DFT results

According to r²SCAN on r²SCAN+rVV10 geometries, a surface W atom (bonded to 10 W, and to C and W of the adsorbate; level with the adsorbate-free surface's top heavy atom; one of 2 alike) beside the adsorbed product of the step W(CO)6 → W(CO)5* + CO* on bare W(110) slab (coverage 0.88 per nm²) (remark: the product may have lower forms) has a Bader atomic charge q(W) in the electronic ground state of 0.20 e, a final-state partial charge on W from Bader analysis, including the charge of the core hole of -0.41 e and a difference between the highest and lowest initial-state W 4f7/2 shifts of like atoms of 0.33 eV.